Simulation summary

Task: estimate the r2SCAN+rVV10 result for triclinic C₇H₉LiO₉S (P1̄).
Answer: distance to the next valence band 0.37 eV

Q: What does r2SCAN+U give for monoclinic CrCuKF₆ (P2₁/c)?
A: The shear modulus is 23.7 GPa, the Young's modulus is 61.1 GPa, the Poisson ratio is 0.29, the density is 3.68 g/cm³, the hydrostatic bulk modulus is 46.6 GPa and the universal anisotropy index is 1.1.

Task: estimate the r2SCAN+rVV10 result for monoclinic ScBi₃S₆ (P2₁/m).
Answer: mean Bader charge (Bi) 1.34 e, mean Bader charge (Sc) 1.88 e and mean Bader charge (S) -0.98 e

Q: What does r2SCAN give for orthorhombic Ag₅S (Cmmm)?
A: The field gradient Vzz (S) is -0.81 ×10²¹ V/m², the field gradient's asymmetry (S) is 0.50, the quadrupole coupling size (S) is 1.35 MHz and the highest NQR line (S) is 0.705 MHz.

Q: What does r2SCAN+rVV10 give for rhombohedral LuNaPo₂ (R3̄m)?
A: The energy of formation is -1.2 eV/atom.

Q: What does r2SCAN+rVV10 give for C2H8N10O4 (P21/c)?
A: The mean Bader basin volume (C) is 6.7 Å³, the mean Bader basin volume (H) is 2.0 Å³, the mean Bader basin volume (O) is 14.0 Å³ and the mean Bader basin volume (N) is 11.1 Å³.

Q: What does HSE06 give for rhombohedral Np₃NaRb₂O₁₂ (R3̄m)?
A: The calculated least direct gap is 2.72 eV, the calculated band gap with spin-orbit coupling is 2.31 eV and the calculated least direct gap with spin-orbit coupling is 2.31 eV.

Task: estimate the r2SCAN+U+rVV10 shifted to the HSE06 gap result for ilesite (MnSO₄·4H₂O).
Answer: onset of direct absorption at 1 per μm 6.71 eV, calculated onset above band gap 1.17 eV, onset of direct absorption at 10 per μm 8.43 eV, direct absorption at 589 nm 0.00 per μm and efficiency of an ideal solar cell 0.5 μm thick by direct absorption 0.0 %

Task: estimate the r2SCAN+U result for trigonal Rb₂PuP₂O₈ (P3̄).
Answer: volume 18 Å³/atom

Q: What does r2SCAN+rVV10 give for hexagonal ErGdH₂I₄ (P6̄m2)?
A: The distance to the next valence band of its spin is 0.23 eV.

Q: What does r2SCAN shifted to the HSE06 gap give for Na3Li2PuO6 (C2/m)?
A: The refractive index at 589 nm (nearly perpendicular to the ab plane) is 2.07, the refractive index at 589 nm (along b) is 2.13 and the refractive index at 589 nm (at 4° from a) is 2.14.

Task: estimate the r2SCAN result for hexagonal SnTi₄C₂S (P6̄m2).
Answer: field gradient Vzz (Sn) -30.3 ×10²¹ V/m², field gradient's asymmetry (Sn) 0.00, field gradient Vzz (C) 0.27 ×10²¹ V/m², field gradient's asymmetry (C) 0.00, field gradient Vzz (S) 2.20 ×10²¹ V/m² and field gradient's asymmetry (S) 0.00

Task: estimate the HSE06 result for Au3SiP7 (P21/m).
Answer: calculated least direct gap 0.43 eV, calculated band gap with spin-orbit coupling 0.26 eV and calculated least direct gap with spin-orbit coupling 0.45 eV

Task: estimate the r2SCAN+rVV10 result for GeSeS (P21/c).
Answer: hole mass (at 10° from c) 0.70 m_e, hole mass (along b) 1.1 m_e and hole mass (at 10° from the normal to the bc plane) 2.1 m_e

Q: What does r2SCAN give for Y4CoZn (C2/c)?
A: The field gradient Vzz (Co) is 1.41 ×10²¹ V/m², the field gradient's asymmetry (Co) is 0.14, the quadrupole coupling size (Co) is 14.4 MHz, the highest NQR line (Co) is 3.07 MHz, the field gradient Vzz (Zn) is 3.33 ×10²¹ V/m² and the field gradient's asymmetry (Zn) is 0.78.

Task: estimate the r2SCAN + SOC result for orthorhombic K₂TeOF₄ (Cmcm).
Answer: valence spin splitting 0.00 meV, valence spin splitting coefficient α 0.00 eV Å, conduction spin splitting 0.00 meV and conduction spin splitting coefficient α 0.00 eV Å

Task: estimate the r2SCAN+U result for monoclinic CeRb₂CsCl₆ (P2₁/c).
Answer: energy above hull 28 meV/atom and density 2.91 g/cm³

Q: What does r2SCAN+rVV10 give for the 121Sb Mössbauer spectrum of AgSb5 (Cmmm)?
A: The mean isomer shift against InSb is -2.22 mm/s.

Q: What does r2SCAN shifted to the HSE06 gap give for K4PaNp3O12 (C2/m)?
A: The refractive index at long wavelengths is 1.99, the electronic permittivity is 3.95, the refractive index at 589 nm is 2.05, the birefringence at long wavelengths is 0.064, the birefringence at 589 nm is 0.111 and the Abbe number is 19.

Task: estimate the r2SCAN result for tetragonal Rh₄Ti₃Sc (P4/mmm).
Answer: field gradient Vzz (Sc) -0.72 ×10²¹ V/m², field gradient's asymmetry (Sc) 0.00, quadrupole coupling size (Sc) 3.80 MHz, highest NQR line (Sc) 0.815 MHz, field gradient Vzz (Rh) -1.95 ×10²¹ V/m² and field gradient's asymmetry (Rh) 0.60

Q: What does r2SCAN+rVV10 give for the 237Np Mössbauer spectrum of orthorhombic NpBa₂Se₄ (Pbam)?
A: The isomer shift against NpAl2 (Np) is 0.00 mm/s.

Q: What does r2SCAN give for tetragonal NiCo₃Sc₄ (P4/mmm)?
A: The absorption of a small sphere in water (400 to 700 nm) is 13 μm²/μm³ and the absorption of a small sphere in water (700 to 1350 nm) is 7.1 μm²/μm³.

Task: estimate the r2SCAN result for tetragonal SnAu₂Tb₂ (P4/mbm).
Answer: electrons per atom (filled shells, Tb 5d) 2.2, band centre from the Fermi level (filled shells, Tb 5d) -2.86 eV, electrons per atom (filled shells, Au 5d) 9.5, band centre from the Fermi level (filled shells, Au 5d) -5.32 eV, electrons per atom (filled shells, Sn 5s) 1.5 and band centre from the Fermi level (filled shells, Sn 5s) -7.51 eV

Task: estimate the r2SCAN+U result for triclinic VZnP₂O₇ (P1̄).
Answer: electrons per atom (filled shells, Zn 3d) 10, band centre from the valence band top (filled shells, Zn 3d) -7.24 eV, electrons per atom (filled shells, V 3d) 3.4, band centre from the valence band top (filled shells, V 3d) -0.72 eV, electrons per atom (filled shells, P 3p) 1.0 and band centre from the valence band top (filled shells, P 3p) -8.17 eV